First-principles data

According to ωB97M-V//ωB97X-D3(BJ), gaseous CrCpF (name: (cyclopentadienyl)fluorochromium) has a cation relaxation energy (E_relaxed − E_neutral geometry) of -0.31 eV and a ΔE for anion relaxation from the neutral equilibrium structure of -0.34 eV.
According to ωB97M-V//ωB97X-D3(BJ), gaseous YCl2(NEt2) (name: dichloro(diethylamido)yttrium) has a cation relaxation energy (E_relaxed − E_neutral geometry) of -0.49 eV and an energy of the relaxed, rearranged anion relative to the anion at the neutral geometry of -0.80 eV.
At the ωB97M-V//ωB97X-D3(BJ) level, gaseous BMe3(OMe2) (name: (dimethyl ether)trimethylboron) shows a cation relaxation energy (E_relaxed − E_neutral geometry) of -1.41 eV.
According to ωB97M-V//ωB97X-D3(BJ), gaseous W(PF3)4 (name: tetrakis(trifluorophosphine)tungsten) has a cation relaxation energy (E_relaxed − E_neutral geometry) of -0.67 eV and a ΔE for anion relaxation from the neutral equilibrium structure of -0.31 eV.
At the ωB97M-V//ωB97X-D3(BJ) level, gaseous Hf(CF3)(NMe2)3 (name: tris(dimethylamido)(trifluoromethyl)hafnium) shows a positive-ion energy change on relaxing from the neutral's geometry (ion undergoes rearrangement) of -2.39 eV.
According to ωB97M-V//ωB97X-D3(BJ), gaseous PtCl2(cod) (name: dichloro(1,5-cyclooctadiene)platinum) has a cation relaxation energy (E_relaxed − E_neutral geometry) of -0.28 eV and a ΔE for anion relaxation from the neutral equilibrium structure of -0.80 eV.
At the ωB97M-V//ωB97X-D3(BJ) level, gaseous LaCl2(NEt2) (name: dichloro(diethylamido)lanthanum) shows a cation relaxation energy (E_relaxed − E_neutral geometry) of -0.80 eV and a ΔE for anion relaxation from the neutral equilibrium structure of -0.10 eV.
At the ωB97M-V//ωB97X-D3(BJ) level, gaseous Si(GeH3)(NMe2)3 (name: tris(dimethylamino)(germyl)silane) shows a cation relaxation energy (E_relaxed − E_neutral geometry) of -0.42 eV.